Ta3TiC4 (space group R-3m), (11-20) surface, 6.2 Å film
functional: r2SCAN+SOC
density of states within about 0.2 eV of the Fermi level: 0.422 states/eV per atom

Cu2Ni3Sn2 (space group Cm)
functional: GGA-PBEsol
density of states within about 0.2 eV of the Fermi level: 0.642 states/eV per atom

cubic Ti2MoCu (space group No. 225)
functional: GGA-PBEsol
density of states within about 0.2 eV of the Fermi level: 0.799 states/eV per atom
mean Fermi velocity: 3.453 10⁵ m/s
shear modulus (Hill average): 66.45 GPa
Young's modulus (Hill average): 176.4 GPa
elastic constant C11: 239.5 GPa
elastic constant C12: 135.2 GPa

(100)-oriented orthorhombic Sn2SbSe4 surface (space group No. 43), film thickness 10.4 Å
functional: GGA-PBEsol
density of states within about 0.2 eV of the Fermi level: 0.316 states/eV per atom